First-principles data

1. Y17Zr2N21 in C2/m: DFT-r2SCAN shear modulus 125 GPa, Young's modulus 302 GPa
2. BaLaCuThS5 in Fmmm: DFT-r2SCAN shear modulus 35 GPa, Young's modulus 90 GPa